We ran GGA-PBEsol on a neutral Hf-on-Sn antisite defect in SnHfSi₂O₈ (Cmmm) (48-atom cell) and found that its average outward displacement of the defect's nearest neighbors is -0.001 Å and its maximum change in position of a host atom is 0.020 Å.

When a neutral Rh-on-Ge antisite defect (9-fold site) in barium rhodium germanide (BaRh₆Ge₄) (P6̄m2) (33-atom cell) is calculated with r²SCAN, the average outward displacement of the defect's nearest neighbors is -0.009 Å and the maximum change in position of a host atom is 0.035 Å.